{"compound": "gaseous B(iPr)Cl2", "system": "name: dichloro(isopropyl)borane", "method": "r²SCAN-D4//ωB97X-D3(BJ)", "remark": "this method's mean absolute error is over its lab check's limit", "ionisation energy (vertical) [eV]": 10.24}
{"compound": "gaseous CuHCl", "system": "name: chlorohydridocopper", "method": "r²SCAN-D4//ωB97X-D3(BJ)", "remark": "not checked against measurements", "ionisation energy (vertical) [eV]": 10.66, "adiabatic ionization potential with rearrangement of the cation [eV]": 7.78}
{"compound": "gaseous IrH(CO)2", "system": "name: dicarbonylhydridoiridium", "method": "PBE0-D3(BJ)//ωB97X-D3(BJ)", "remark": "not checked against measurements", "ionisation energy (vertical) [eV]": 8.54, "IP_ad [eV]": 8.18, "VEA [eV]": 1.34, "electron affinity E(optimized neutral) − E(optimized anion) [eV]": 1.71, "VDE (anion) [eV]": 2.18}
{"compound": "gaseous SnF4(NHMe2)", "system": "name: (dimethylamine)tetrafluorotin", "method": "PBE0-D3(BJ)//ωB97X-D3(BJ)", "remark": "not checked against measurements", "ionisation energy (vertical) [eV]": 11.59, "adiabatic ionisation energy (cation relaxes to weakly associated fragments) [eV]": 9.07, "VEA [eV]": 0.30, "electron affinity E(optimized neutral) − E(optimized anion) [eV]": 1.43, "VDE (anion) [eV]": 3.21}
{"compound": "gaseous Fe(CO)3(PH3)", "system": "name: tricarbonyl(phosphine)iron", "method": "ωB97M-V//ωB97X-D3(BJ)", "remark": "not checked against measurements; a ground state's spin is unsure", "ionisation energy (vertical) [eV]": 7.17, "IP_ad [eV]": 6.54, "VEA [eV]": 0.78}
{"compound": "gaseous SiH3(OSiMe3)", "system": "name: (trimethylsiloxy)silane", "method": "ωB97M-V//ωB97X-D3(BJ)", "remark": "not checked against measurements", "ionisation energy (vertical) [eV]": 10.24, "IP_ad [eV]": 9.33}
{"compound": "gaseous Si2H5(NiPr2)", "system": "name: (diisopropylamino)disilane", "method": "PBE0-D3(BJ)//ωB97X-D3(BJ)", "ionisation energy (vertical) [eV]": 7.58, "IP_ad [eV]": 7.31}
{"compound": "gaseous StBu", "system": "name: tert-butanethiyl radical", "method": "CCSD(T)//ωB97X-D3(BJ)", "remark": "not checked against measurements", "ionisation energy (vertical) [eV]": 8.83, "adiabatic ionization potential with rearrangement of the cation [eV]": 6.46, "VEA [eV]": 1.98, "VDE (anion) [eV]": 2.10}
{"compound": "gaseous MoO2Cl2(NHMe2)", "system": "name: dichloro(dimethylamine)dioxomolybdenum", "method": "PBE0-D3(BJ)//ωB97X-D3(BJ)", "remark": "not checked against measurements", "ionisation energy (vertical) [eV]": 10.39, "adiabatic ionisation energy (cation relaxes to weakly associated fragments) [eV]": 8.35, "VEA [eV]": 1.60, "electron affinity E(optimized neutral) − E(optimized anion) [eV]": 2.15, "VDE (anion) [eV]": 2.52}
{"compound": "gaseous YCl3(OMe2)", "system": "name: trichloro(dimethyl ether)yttrium", "method": "B2GP-PLYP-D3(BJ)//ωB97X-D3(BJ)", "remark": "not checked against measurements", "ionisation energy (vertical) [eV]": 10.69, "IP_ad [eV]": 9.80, "electron affinity E(optimized neutral) − E(optimized anion) [eV]": 0.41, "VDE (anion) [eV]": 1.21}
{"compound": "gaseous LaOCl", "system": "name: chlorooxolanthanum", "method": "r²SCAN-D4//ωB97X-D3(BJ)", "remark": "not checked against measurements", "ionisation energy (vertical) [eV]": 8.86, "IP_ad [eV]": 8.83, "VEA [eV]": 0.96, "electron affinity E(optimized neutral) − E(optimized anion) [eV]": 0.97, "VDE (anion) [eV]": 1.07}
{"compound": "gaseous Mo(CO)2(PF3)", "system": "name: dicarbonyl(trifluorophosphine)molybdenum", "method": "ωB97M-V//ωB97X-D3(BJ)", "remark": "not checked against measurements", "ionisation energy (vertical) [eV]": 8.22, "IP_ad [eV]": 7.79, "VEA [eV]": 1.17, "electron affinity E(optimized neutral) − E(optimized anion) [eV]": 1.27, "VDE (anion) [eV]": 1.35}
{"compound": "gaseous RhS2", "system": "name: rhodium disulfide", "method": "r²SCAN-D4//ωB97X-D3(BJ)", "remark": "not checked against measurements; a ground state's spin is unsure; a species has a lower, rearranged form; lacks the spin-orbit correction", "ionisation energy (vertical) [eV]": 8.96, "electron affinity E(optimized neutral) − E(optimized anion) [eV]": 2.69}
{"compound": "gaseous PbMe2", "system": "name: dimethyllead", "method": "r²SCAN-D4//ωB97X-D3(BJ)", "remark": "not checked against measurements", "ionisation energy (vertical) [eV]": 7.85, "IP_ad [eV]": 7.56, "VEA [eV]": 0.67, "electron affinity E(optimized neutral) − E(optimized anion) [eV]": 0.78, "VDE (anion) [eV]": 0.78}
{"compound": "gaseous Ta(CF3)Cl4", "system": "name: tetrachloro(trifluoromethyl)tantalum", "method": "B2GP-PLYP-D3(BJ)//ωB97X-D3(BJ)", "remark": "not checked against measurements", "ionisation energy (vertical) [eV]": 10.92, "IP_ad [eV]": 9.05, "VEA [eV]": 2.18, "electron affinity E(optimized neutral) − E(optimized anion) [eV]": 2.66, "VDE (anion) [eV]": 3.09}
{"compound": "gaseous Ta(O)Me", "system": "name: methyloxotantalum", "method": "r²SCAN-D4//ωB97X-D3(BJ)", "remark": "not checked against measurements", "ionisation energy (vertical) [eV]": 7.40, "IP_ad [eV]": 7.28, "VEA [eV]": 1.06, "electron affinity E(optimized neutral) − E(optimized anion) [eV]": 1.15}
{"compound": "gaseous SiF2Br", "system": "name: bromodifluorosilyl radical", "method": "PBE0-D3(BJ)//ωB97X-D3(BJ)", "remark": "not checked against measurements", "ionisation energy (vertical) [eV]": 9.83, "VEA [eV]": 1.75, "electron affinity E(optimized neutral) − E(optimized anion) [eV]": 2.64, "VDE (anion) [eV]": 3.45}
{"compound": "gaseous SiF3(dmp)", "system": "name: (3-dimethylaminopropyl)trifluorosilane", "method": "ωB97M-V//ωB97X-D3(BJ)", "remark": "not checked against measurements", "ionisation energy (vertical) [eV]": 9.90, "adiabatic ionization potential with rearrangement of the cation [eV]": 7.91}
{"compound": "gaseous GaH3(NMe3)", "system": "name: trihydrido(trimethylamine)gallium", "method": "PBE0-D3(BJ)//ωB97X-D3(BJ)", "remark": "not checked against measurements", "ionisation energy (vertical) [eV]": 9.54, "IP_ad [eV]": 8.53}
{"compound": "gaseous IrCl2Br2", "system": "name: dibromodichloroiridium", "method": "B2GP-PLYP-D3(BJ)//ωB97X-D3(BJ)", "remark": "not checked against measurements; a ground state's spin is unsure", "ionisation energy (vertical) [eV]": 9.00, "IP_ad [eV]": 8.78, "VEA [eV]": 3.38, "electron affinity E(optimized neutral) − E(optimized anion) [eV]": 4.30}
{"compound": "gaseous RuHF2", "system": "name: difluorohydridoruthenium", "method": "PBE0-D3(BJ)//ωB97X-D3(BJ)", "remark": "not checked against measurements", "ionisation energy (vertical) [eV]": 10.67, "IP_ad [eV]": 10.54, "VEA [eV]": 1.75, "electron affinity E(optimized neutral) − E(optimized anion) [eV]": 1.85, "VDE (anion) [eV]": 2.00}
{"compound": "gaseous SbFBr", "system": "name: bromofluoroantimony", "method": "PBE0-D3(BJ)//ωB97X-D3(BJ)", "remark": "not checked against measurements", "ionisation energy (vertical) [eV]": 8.43, "IP_ad [eV]": 8.35, "VEA [eV]": 1.44}
{"compound": "gaseous BH2(OSiMe3)", "system": "name: (trimethylsiloxy)borane", "method": "r²SCAN-D4//ωB97X-D3(BJ)", "remark": "not checked against measurements", "ionisation energy (vertical) [eV]": 9.64, "IP_ad [eV]": 9.17}
{"compound": "gaseous Ta(NtBu)(NH2)2", "system": "name: diamido(tert-butylimido)tantalum", "method": "ωB97M-V//ωB97X-D3(BJ)", "remark": "not checked against measurements", "ionisation energy (vertical) [eV]": 6.81, "IP_ad [eV]": 6.34, "VEA [eV]": 0.45, "electron affinity E(optimized neutral) − E(optimized anion) [eV]": 0.53, "VDE (anion) [eV]": 0.53}
{"compound": "gaseous SbH2(OEt)", "system": "name: ethoxodihydridoantimony", "method": "B2GP-PLYP-D3(BJ)//ωB97X-D3(BJ)", "remark": "not checked against measurements", "ionisation energy (vertical) [eV]": 9.71, "IP_ad [eV]": 8.83, "electron affinity E(optimized neutral) − E(optimized anion) [eV]": -0.01, "VDE (anion) [eV]": 1.43}
{"compound": "gaseous SiH3F", "system": "name: fluorosilane", "method": "CCSD(T)//ωB97X-D3(BJ)", "ionisation energy (vertical) [eV]": 12.86}
{"compound": "gaseous ZnMe(StBu)", "system": "name: (tert-butanethiolato)(methyl)zinc", "method": "r²SCAN-D4//ωB97X-D3(BJ)", "remark": "not checked against measurements", "ionisation energy (vertical) [eV]": 8.29, "IP_ad [eV]": 8.14, "electron affinity E(optimized neutral) − E(optimized anion) [eV]": 0.10, "VDE (anion) [eV]": 1.03}
{"compound": "gaseous AlMe2(OSiH3)", "system": "name: dimethyl(siloxo)aluminium", "method": "ωB97M-V//ωB97X-D3(BJ)", "remark": "not checked against measurements", "ionisation energy (vertical) [eV]": 9.93, "IP_ad [eV]": 9.19, "electron affinity E(optimized neutral) − E(optimized anion) [eV]": 0.00, "VDE (anion) [eV]": 0.88}
{"compound": "gaseous CuHF", "system": "name: fluorohydridocopper", "method": "ωB97M-V//ωB97X-D3(BJ)", "remark": "not checked against measurements", "ionisation energy (vertical) [eV]": 12.13, "adiabatic ionization potential with rearrangement of the cation [eV]": 7.10, "VEA [eV]": 2.90, "electron affinity E(optimized neutral) − E(optimized anion) [eV]": 2.96, "VDE (anion) [eV]": 3.06}
{"compound": "gaseous F2", "system": "name: fluorine", "method": "CCSD(T)//ωB97X-D3(BJ)", "ionisation energy (vertical) [eV]": 15.72, "IP_ad [eV]": 15.66}
{"compound": "gaseous [LiH]2", "system": "name: lithium hydride dimer", "method": "PBE0-D3(BJ)//ωB97X-D3(BJ)", "remark": "not checked against measurements", "ionisation energy (vertical) [eV]": 8.14, "IP_ad [eV]": 6.96}
{"compound": "gaseous TaO2Cl", "system": "name: chlorodioxotantalum", "method": "r²SCAN-D4//ωB97X-D3(BJ)", "remark": "not checked against measurements", "ionisation energy (vertical) [eV]": 10.51, "IP_ad [eV]": 10.25, "VEA [eV]": 2.64, "electron affinity E(optimized neutral) − E(optimized anion) [eV]": 2.76, "VDE (anion) [eV]": 3.01}